Computed values

DFT (r2SCAN) predicts that a neutral tantalum vacancy (V_{Ta}) (next to 4 S and 2 Se) in orthorhombic Ta3MoS6Se2 [No. 44] (relative to the pure elements, supercell of 24 atoms) (remark: doubtful: it includes the strain energy of another functional's geometry) has an E_f of 6.24 eV.
hybrid DFT (HSE06) predicts that a neutral nickel-on-aluminum antisite defect (Ni_{Al}) in trigonal Ti2Ru2NiAl [No. 156] (relative to the pure elements, supercell of 36 atoms) (remark: doubtful: it includes the strain energy of another functional's geometry) has an E_f of 1.38 eV.
DFT (LDA) predicts that a neutral Ga-on-As antisite (next to 4 Ga) in Ga5AlAs2Sb4 [Cm] (36-atom cell, from the pure elements) (remark: doubtful: it includes the strain energy of another functional's geometry) has an E_f of 1.26 eV.
PET-MAD-S 1.6 (machine-learned potential) gives a neutral molybdenum-on-niobium antisite defect (Mo_{Nb}) in orthorhombic Nb2Mo3Si10 [No. 69] (relative to the pure elements, supercell of 45 atoms) an E_f of -0.14 eV.
MS1 gives a neutral S vacancy (site 5 of 9) in TiSn4S9Se [P1] (30-atom cell, from the pure elements) (remark: doubtful: it includes the strain energy of another functional's geometry) an E_f of 1.62 eV.
DFT (r2SCAN) gives a neutral V vacancy (site 1 of 2) in Zn2V3MnO8 [C2/m] (28-atom cell, from the pure elements) an E_f of 4.73 eV.
hybrid DFT (HSE06) predicts that a neutral tantalum-on-arsenic antisite defect (Ta_{As}) (next to 4 As, 4 Ta and 1 V) in tetragonal TaVSi2As2 [No. 99] (relative to the pure elements, supercell of 24 atoms) (remark: doubtful: it includes the strain energy of another functional's geometry) has an E_f of 3.06 eV.
DFT (PBEsol) predicts that a neutral aluminum vacancy (V_{Al}) in orthorhombic Ga2AlN2P [No. 44] (relative to the pure elements, supercell of 30 atoms) has an E_f of 3.44 eV.
DFT (PBEsol) predicts that a neutral Ba vacancy (12-fold site) in Ba3In2O5Se [P4/mmm] (33-atom cell, from the pure elements) has an E_f of 7.26 eV.
MACE-MPA-0 (machine-learned potential) predicts that a neutral selenium-on-bismuth antisite defect (Se_{Bi}) in tetragonal Cu2BiInSe4 [No. 121] (relative to the pure elements, supercell of 32 atoms) has an E_f of 1.12 eV.
DFT (PBEsol) predicts that neutral antisite gold on the tellurium sublattice in monoclinic CsAuTeSe2 [No. 15] (vs. pure elements, 30 atoms/cell) has an E_f of 0.58 eV.
MACE-MPA-0 (machine-learned potential) gives a neutral selenium vacancy (V_{Se}) (site 1 of 2) in triclinic K2Cu3Se4O12 [No. 2] (relative to the pure elements, supercell of 42 atoms) an E_f of 4.09 eV.
DFT (r2SCAN) predicts that a neutral arsenic vacancy (V_{As}) (site 1 of 4) in triclinic Ga3BAs4 [No. 1] (relative to the pure elements, supercell of 32 atoms) has an E_f of 3.04 eV.
r2SCAN+D3(BJ) predicts that a neutral bromine vacancy (V_{Br}) (2-fold site) in monoclinic tellurium tetrabromide (TeBr4) [No. 15] (supercell of 30 atoms, under tellurium-rich conditions) has an E_f of 0.98 eV.
DFT (PBEsol) predicts that a neutral As-on-Al antisite (next to 2 As and 2 P) in InAl3P2As2 [P-4m2] (32-atom cell, from the pure elements) has an E_f of 2.34 eV.
SOGGA predicts that a neutral Ca vacancy (site 2 of 3) in Ca5VO6 [C2/m] (36-atom cell, from the pure elements) (remark: not the ground state; doubtful: it includes the strain energy of another functional's geometry) has an E_f of 2.22 eV.
r2SCAN+rVV10 predicts that a neutral Cu interstitial in Li2ScMnS4 [P2/m] (32-atom cell, from the pure elements) (remark: doubtful: it includes the strain energy of another functional's geometry) has an E_f of 0.05 eV.
SOGGA gives a neutral yttrium vacancy (V_{Y}) in tetragonal Y2Ni4CuP3 [No. 115] (relative to the pure elements, supercell of 40 atoms) (remark: doubtful: it includes the strain energy of another functional's geometry) an E_f of 4.99 eV.
DFT (PBEsol) gives a neutral antimony vacancy (V_{Sb}) in hexagonal Ti6CoSb2 [No. 189] (relative to the pure elements, supercell of 27 atoms) an E_f of 3.96 eV.
r2SCAN-L predicts that a neutral calcium-on-tin antisite defect (Ca_{Sn}) in tetragonal Ca4SnP [No. 123] (relative to the pure elements, supercell of 24 atoms) (remark: doubtful: it includes the strain energy of another functional's geometry) has an E_f of 5.44 eV.
DFT (r2SCAN) gives a neutral boron vacancy (V_{B}) (site 3 of 3) in orthorhombic Ta2NbMoB4 [No. 38] (relative to the pure elements, supercell of 24 atoms) an E_f of 2.22 eV.
MACE-MPA-0 (machine-learned potential) predicts that a neutral silver vacancy (V_{Ag}) (10-fold site) in orthorhombic Ag4Zn2Al [No. 65] (relative to the pure elements, supercell of 28 atoms) has an E_f of 0.55 eV.
DFT (r2SCAN) predicts that a neutral As vacancy (site 4 of 4) in Ga2Al2PAs3 [Cm] (32-atom cell, from the pure elements) has an E_f of 4.30 eV.
DFT (r2SCAN) gives a neutral manganese-on-phosphorus antisite defect (Mn_{P}) in triclinic MnVP2O8F2 [No. 2] (relative to the pure elements, supercell of 28 atoms) (remark: doubtful) an E_f of 3.47 eV.
PET-OMat-S (machine-learned potential) predicts that a neutral aluminum self-interstitial (Al_{i}) in tetragonal HfPt5Al [No. 123] (relative to the pure elements, supercell of 28 atoms) has an E_f of -2.16 eV.
r2SCAN+SOC gives neutral hydrogen at an interstitial site (H_{i}) in tetragonal Hf4NbC2N3 [No. 107] (relative to the pure elements, supercell of 50 atoms) (remark: doubtful: it includes the strain energy of another functional's geometry) an E_f of 1.39 eV.
PET-OMAD-S (machine-learned potential) gives a neutral gallium vacancy (V_{Ga}) (site 3 of 5) in orthorhombic InGa5As3Sb3 [No. 25] (relative to the pure elements, supercell of 24 atoms) an E_f of 1.71 eV.
SevenNet-0 (machine-learned potential) gives a neutral Co-on-Pt antisite (site 1 of 5) in MoCoPt14 [P4/mmm] (32-atom cell, from the pure elements) an E_f of -0.33 eV.
DFT (r2SCAN) predicts that a neutral gallium vacancy (V_{Ga}) in tetragonal Hf2In4Ga [No. 127] (relative to the pure elements, supercell of 28 atoms) has an E_f of 2.30 eV.
rev-vdW-DF2 gives a neutral sulfur vacancy (V_{S}) (next to 3 Mo) in monoclinic WMo3S2Te6 [No. 8] (relative to the pure elements, supercell of 24 atoms) (remark: doubtful: it includes the strain energy of another functional's geometry) an E_f of 3.65 eV.
hybrid DFT (HSE06) predicts that a neutral H interstitial in Pt3B [P2221] (32-atom cell, Pt-rich) (remark: doubtful: it includes the strain energy of another functional's geometry) has an E_f of 0.12 eV.
DFT (PBEsol) gives a neutral P-on-Ru antisite in ThRu4P12 [Im-3] (34-atom cell, from the pure elements) an E_f of 4.53 eV.